Calculated properties

| crystal | symmetry | case | method | result | experiment |
|---|---|---|---|---|---|
| Cu2AgTi | Fm-3m | - | PBE | elastic stiffness coefficient c44 79.02 GPa; free-carrier plasma energy averaged over all directions 4.090 eV; product of resistivity and electron mean free path, averaged over directions 10.75 10⁻¹⁶ Ω m²; Poisson's ratio (Voigt–Reuss–Hill average) 0.364 | - |
| alpha-BeO | - | - | SevenNet-0 (machine-learned potential) | elastic stiffness coefficient c44 125.2 GPa | C44 153 GPa (bromellite) |
| GaAs | R-3m | - | PBE | elastic stiffness coefficient c44 33.36 GPa; Poisson's ratio (Voigt–Reuss–Hill average) 0.223; Vickers hardness HV from an empirical formula 5.501 GPa; polycrystalline longitudinal elastic wave velocity vl 4.586 km s⁻¹; S-wave velocity of the polycrystalline material 2.738 km s⁻¹; Debye characteristic temperature from elastic data 309.8 K | GaAs (F-43m): Poisson's ratio 0.24, longitudinal speed of sound 5.24 km/s, transverse speed of sound 3.35 km/s (single crystal, 300 K, piezoelectrically active shear mode), Debye temperature 344 K (0 K); GaAs (sphalerite, F-43m): Knoop hardness 7.5 GPa (single crystal, 25 g load, varies with orientation) |
| Ru4C3Si | R3 | - | PET-OMat-S (machine-learned potential) | elastic stiffness coefficient c44 30.81 GPa; Poisson's ratio (Voigt–Reuss–Hill average) 0.372; polycrystalline longitudinal elastic wave velocity vl 4.852 km s⁻¹; S-wave velocity of the polycrystalline material 2.189 km s⁻¹; Debye characteristic temperature from elastic data 321.6 K | - |
| SiSSe | P3m1 | using the GeSSe cell parameters | PET-OMat-S+D3(BJ) (machine-learned potential) | elastic stiffness coefficient c44 4.52 GPa | - |
| SnMgN2 | R3m | - | MACE-MPA-0 (machine-learned potential) | elastic stiffness coefficient c44 46.55 GPa; Poisson's ratio (Voigt–Reuss–Hill average) 0.309; polycrystalline longitudinal elastic wave velocity vl 6.489 km s⁻¹; S-wave velocity of the polycrystalline material 3.414 km s⁻¹; Debye characteristic temperature from elastic data 464.9 K | - |
| La2BAlO6 | P4/mmm | - | PET-OMat-S (machine-learned potential) | elastic stiffness coefficient c44 158.6 GPa | - |
| Zn3Cd2Se2Te3 | R3m | - | PET-OMAD-S (machine-learned potential) | elastic stiffness coefficient c44 17.05 GPa; Poisson's ratio (Voigt–Reuss–Hill average) 0.327; polycrystalline longitudinal elastic wave velocity vl 3.604 km s⁻¹; S-wave velocity of the polycrystalline material 1.826 km s⁻¹; Debye characteristic temperature from elastic data 200.4 K | - |